Computed values

crystal & symmetry & case & functional & result & experiment \\
\hline
Cs$_{2}$WOCl$_{5}$ & I4mm & - & GGA-PBEsol & volume 28.7 Å³/atom & - \\
Y4RuCo & I422 & - & HSE & volume 23.9 Å³/atom & - \\
rutile tin dioxide & P4$_{2}$/mnm & -1.2% uniaxial strain along [100] & r²SCAN & theoretical band gap 1.80 eV & SnO2 (P42/mnm): band gap = 3.7 eV (n-type) \\
TaMo$_{2}$ & Cmcm & - & PET-OMAD-S (machine-learned potential) & lowest optical phonon at the zone centre (negative if imaginary) 115.8 cm⁻¹ & - \\